DFT results

r2SCAN+rVV10 run on (0001) surface of α-Al2O3, hydroxylated with 15.3 bridging OH per nm², reaction O-H* + PCl3 → O-PCl2* + HCl (first ligand exchange), computational cell spanning 1.37 nm^2 finished: change in the cell's outward dipole (after the step, with any gaseous product gone, from the surface before the step) = -0.60 e Å
r²SCAN run on amorphous InGaZnO_x (In/Ga/Zn molar ratio 2/1/2), O atom (bonded to 1 In, 1 Ga and 2 Zn at 1.87 to 2.26 Å), quenched structure 7, no defects (remark: such values missed their lab check; a learned potential made the glass) finished: quadrupole coupling C_Q of ¹⁷O = 1.68 MHz, field-gradient asymmetry η = 0.64
HSE run on wurtzite GaN (P63mc), F on N's site next to In on Ga's site, charge +1, spin 1/2, about Cs symmetry, nucleus: Ga with 4 N at 1.93 to 1.99 Å, 5.23 Å from the atom with the most spin (remark: this charge is never the stable one; the isotropic part lacks core polarization) finished: isotropic ⁶⁹Ga hyperfine coupling a = 24.0 MHz, axial ⁶⁹Ga hyperfine coupling b (A∥ = a + 2b) = 1.54 MHz
r2SCAN+rVV10 run on Si2Cl6 on an initially clean (10-10) surface of AlN, intact molecule, surface coverage 1.08 nm^-2 (remark: not checked against measurements; at best metastable, as a reacted form is lower in r2SCAN+rVV10) finished: adsorption energy (negative if bound) = -1.13 eV
DD-PBE0 on HSE06 geometries run on hexagonal La2O3 (P-3m1), Si on La's site next to a vacancy of O, charge 0, spin 1/2, on the O site with 4 La at a mean 2.39 Å, about Cs symmetry, nucleus: O with 1 Si at 1.71 Å and 3 La at 2.57 to 2.68 Å, 4.36 Å from the atom with the most spin, mean of 2 alike (remark: this charge is never the stable one) finished: isotropic ¹⁷O hyperfine coupling a = -4.55 MHz, axial ¹⁷O hyperfine coupling b (A∥ = a + 2b) = -0.46 MHz, quadrupole coupling eQVzz/h of ¹⁷O = -2.95 MHz, net spin on the atom (in its Voronoi cell) = 0.004 electrons
HSE06-D3(BJ)//r2SCAN+rVV10 with a ωB97M-V cluster correction run on Ge(100)-(2×1) surface with one SH and one H per dimer (all SH on the same side of the dimer row), etch step (*Ge)2(*GeH)Ge(SH) + HCl(g) → (*Ge)2(*GeH)GeCl + H2S(g) (HCl replacing SH), at the Ge initially bonded to S at 2.27 Å and to Ge at 2.45, 2.46 and 2.51 Å, breaking its 2.27 Å bond, 1.28 nm² cell (remark: not checked against measurements) finished: adsorption energy before reaction (negative if bound) = -0.32 eV, reaction energy (from the separated reactants to the separated products) = -0.18 eV, reaction energy (from the separated reactants to the adsorbed products, before desorption) = -0.42 eV, desorption energy of the gaseous product = 0.24 eV
harmonic transition-state theory on RPBE//rev-vdW-DF2 run on dissociation of adsorbed MoO(OH)I2 into adsorbed MoO2I2 and H on Mo(111) finished: log10 of the forward rate constant in s⁻¹ (200 °C) = 1.1, log10 of the forward rate constant in s⁻¹ (300 °C) = 3.2, log10 of the forward rate constant in s⁻¹ (400 °C) = 4.6
r2SCAN+rVV10 run on H-covered 4H-SiC(11-20), neutral S atom on C's site, 1.07 nm² cell finished: mean length of the S atom's bonds to the host (in the second atomic layer) = 2.31 Å, mean length of the S atom's bonds to the host (in the third atomic layer) = 2.25 Å, mean length of the S atom's bonds to the host (in the fifth atomic layer) = 2.25 Å
TASK run on V_In near the a-HfO2/a-In2O3 interface, d_int = 3.0 Å (in a-In2O3, from interface #1) (remark: one site in one model; one charge is only metastable; the glass itself may hold the carrier; includes a wider rearrangement of the stack; the same calculation in HSE06 missed its lab check) finished: transition level above valence band of amorphous In2O3 (+3/+1) = -0.10 eV, transition level above valence band of amorphous In2O3 (-1/-2) = 2.04 eV
r²SCAN run on B diffusion along the Σ3 (111)[1-10] symmetric tilt grain boundary in fcc Ir (remark: this method missed its lab check) finished: migration barrier of the interstitial B (along [1-10]) = 1.75 eV, migration barrier of the interstitial B (along [11-2]) = 1.75 eV
PBEsol on HSE06 geometries run on gallium arsenide, point defect Ta_Ga, charge +1, spin 1/2, about D2d symmetry, nucleus: Ta with 4 As at 2.50 Å, part of the defect and with the most spin (remark: transition-metal guests' couplings missed their lab check; much of the isotropic part may be the PAW potential's error; the PAW potential made test molecules' isotropic parts too large; the orbital term is left out, and may be large; the isotropic part lacks core polarization) finished: isotropic ¹⁸¹Ta hyperfine coupling a = -62.3 MHz
r2SCAN+rVV10 run on Ta adatom on freestanding pristine h-BN monolayer, biaxially stretched by 2%, at its landing site finished: Bader charge of Ta = 0.53 e, Hirshfeld moment of Ta = 2.52 μB, net spin moment = 3 μB, shortest Ta-B distance = 2.23 Å, shortest Ta-N distance = 2.40 Å